DFT results

Calculations on the initial uptake of trimethylgallium with no inhibitor on bare Mo(110) versus amorphous SiO2 with 4.1 OH per nm² (precursor at 10 Pa) with transition-state theory on rev-vdW-DF2//r2SCAN+rVV10 (no better than guessing on published processes) (remark: this method missed its lab check on sticking probabilities; first steps on ideal surfaces, not a film's selectivity; one patch of a glass that a learned potential made; the slab has a lower form; this approach missed its lab check on selectivity; uptake on Mo(110) may be too high) yield a log10 of the uptake selectivity for Mo(110) over SiO2 (ratio of rates) at 150 °C of 1.4, a log10 of the uptake selectivity for Mo(110) over SiO2 (ratio of rates) at 250 °C of 2.1 and a log10 of the uptake selectivity for Mo(110) over SiO2 (ratio of rates) at 350 °C of 2.6.